r2SCAN+rVV10 with HSE06 band edges gives Pm-3m ScAl3(100) on F-43m BP(100) (remark: this method failed a lab check: a barrier's change between two metals on one substrate) an n-type SBH of 1.27 eV and a p-type SBH of 0.683 eV.
r2SCAN+rVV10 with HSE06 band edges predicts that Fm-3m Al(111) on P6322 BaAl2O4(10-10), fit 2 (remark: this method failed a lab check: a barrier's change between two metals on one substrate) has an n-type SBH of 1.32 eV and a p-type SBH of 4.31 eV.
r2SCAN+rVV10 with HSE06 band edges gives a C(0001) [P6₃/mmc]/InSb(110) [F4̄3m] Schottky contact (remark: this method failed a lab check: a barrier's change between two metals on one substrate) an n-type SBH of 0.136 eV and a p-type SBH of -0.0474 eV.
r2SCAN+rVV10 with HSE06 band edges gives an Ag(100) [Fm3̄m]/Ba₂ZnN₂(001) [I4/mmm] Schottky contact (remark: this method failed a lab check: a barrier's change between two metals on one substrate) an n-type SBH of 0.947 eV and a p-type SBH of 0.236 eV.